First-principles data

## otherwise uncovered (10$\bar{1}$0) surface of GaN, reaction N2H4(g) + CH3* → N2H3* + CH4(g) (exchange with a surface group; the molecule's H atom bonds to the surface group's C atom, and the rest of the molecule stays on the surface) at a surface Ga atom, neighbouring N site occupied by H, cell area 1.32 nm²
ωB97M-V//r2SCAN+rVV10 results
remark: not checked against measurements
transition-state energy relative to the adsorbed state: 2.16 eV
E$_{TS}$ relative to separated reactants: 0.04 eV
reverse barrier height with respect to the products in their adsorbed state: 0.92 eV

## clean anatase-TiO$_{2}$(101), reaction Si2Cl6 → SiCl3* + SiCl3* (dissociative adsorption; SiCl3 = trichlorosilyl), 1.16 nm² surface cell
rev-vdW-DF2//r2SCAN+rVV10 results
remark: r2SCAN+rVV10 missed its lab check on barriers
transition-state energy above the adsorbed reactants: 1.15 eV
TS energy relative to isolated reactants: 0.48 eV
reverse activation barrier E$_{a}$,r: 1.18 eV
overall reaction barrier, taken as the largest uphill energy difference from any earlier to any later state: 1.15 eV

## H-capped GaP(001)-2×2, reaction Ga(C2H5)3(g) + H* → Ga(C2H5)2* + C2H6(g) (exchange with a surface group; the molecule's C atom bonds to the surface group's H atom, and the rest of the molecule stays on the surface) at a surface P atom, each dimer carrying one hydrogen atom, supercell area 1.18 nm²
ωB97M-V//r2SCAN+rVV10 results
remark: not checked against measurements
transition-state energy relative to the adsorbed state: 1.15 eV
E$_{TS}$ relative to separated reactants: -0.13 eV
reverse barrier height with respect to the products in their adsorbed state: 1.37 eV

## 4H-polytype SiC(000$\bar{1}$) with one F atom bonded to each outermost C, etch step F(g) → F (on its neighbour Si), with the surface's C-Si parted (the first reaction of F• near the C-Si back bond of (*Si)3CF), surface unit cell of 0.98 nm²
HSE06-D3(BJ)//r2SCAN+rVV10 results
remark: this method missed its lab check on barriers; another bond may react more easily; on the hexagonally stacked one of this polytype's two terraces; semilocal DFT tends to lower or remove radicals' barriers
ΔE‡ relative to the adsorbed state: 0.19 eV
transition state energy with respect to the separated reactants: 0.16 eV

## clean InN(11-20), reaction C3H8(g) → CH(CH3)2* + H* (dissociative adsorption; CH(CH3)2 goes to the In atom and H to the N atom) at two bonded surface atoms (bare In and bare N), 1.40 nm² cell
rev-vdW-DF2//r2SCAN+rVV10 results
remark: r2SCAN+rVV10 missed its lab check on barriers; the saddle covers only part of the step
transition-state energy relative to the adsorbed state: 1.25 eV
E$_{TS}$ relative to separated reactants: 0.88 eV

## bare Si0.5Ge0.5(100), with buckled dimers (p(2×2)), etch step (*Ge)2(*SiF)GeF → the surface without it + GeF2(g) (GeF2 leaving, with its neighbour's F; once the site has reacted with 1 F2), 1.22 nm² cell
RPBE//r2SCAN+rVV10 results
remark: r2SCAN+rVV10 missed its lab check on barriers; for the first to leave a perfect terrace; it's only for a move to another site; one random arrangement of the alloy; other bonds change too; the saddle covers only part of the step; the saddle may be that of another motion
E$_{act}$: 3.16 eV
reverse activation barrier measured from an intermediate state: 0.66 eV
overall E$_{a}$ (max. rise from any state to a later one, incl. desorption): 3.37 eV

## ZnF$_{2}$(110) slab, ligand transfer F* + AlCl3 → Cl* + AlFCl2, which hands Cl to a top Zn atom (originally bonded to 5 F), surface unit cell of 1.65 nm²
rev-vdW-DF2//r2SCAN+rVV10 results
remark: r2SCAN+rVV10 missed its lab check on barriers; no saddle was found
ΔE‡ relative to the adsorbed state: 1.86 eV

## hydroxylated tetragonal SrTiO3(001), SrO-ended, with 3.3 OH that bridge two Sr and 3.3 lattice OH per nm², etch step *Sr + *OH + HF(g) + HF(g) → *Sr-F + HF(g) + H2O(g) (HF turning OH into H2O, with a second HF as the proton's relay, with its F going to Sr), 1.21 nm² cell
r2SCAN+rVV10 results
remark: not checked against measurements; no saddle was found; the path doesn't form the gaseous product; the surface is metastable, as it has a lower form
E$_{a}$ from the initial state of the path: 0.00 eV